DFT results

formula  system  functional  remark  E_act vs. separately adsorbed reactants [eV]
the reaction Mo(N(CH3)2)* + H* → Mo* + HN(CH3)2* on Mo(110)  -  optB88-vdW//rev-vdW-DF2  the same calculation in rev-vdW-DF2 missed its lab check; the saddle is only one stage's, and another may be higher; DFT didn't follow the whole path  1.29
surface reaction CH3C(C)CHC(CH3)CHO(ads) + O(ads) → CH3C(C)CC(CH3)CHO(ads) + OH(ads) on Ru(10-11)  -  RPBE//rev-vdW-DF2  -  1.74
reaction RhCp(CO)2* + O* → Rh(cyclo[CCHCHCHCH])(CO)2* + OH* on Rh(111) precovered with 5.1 O per nm²  cell cross-section 1.57 nm^2  optB88-vdW//rev-vdW-DF2  the same calculation in rev-vdW-DF2 missed its lab check on clean surfaces' barriers  1.82